DFT results

formula  symmetry  theory  energy of formation [eV per atom]
Ca2TiPt7As3  #119  DFT-r2SCAN  -0.91
InAlP2  #115  DFT-r2SCAN  -0.55
Sr2VN3  #15  DFT-r2SCAN  -1.35
BiAlTe  #62  r2SCAN+rVV10  -0.29
YPd5Te  #123  DFT-r2SCAN  -0.64
ScPtP  #187  DFT-r2SCAN  -1.34
NaLa3GeMo3O16  P-4  DFT-HSE06  -2.58
Y3Al  #221  DFT-r2SCAN  -0.19